First-principles data

technetium silicide Tc3Si (space group Immm, no. 71)
functional: DFT (r2SCAN)
formation energy: -0.3 eV/atom

barium cadmium antimonide Ba2CdSb2 (space group Cmc2_1, no. 36)
functional: r2SCAN+rVV10
formation energy: -1.1 eV/atom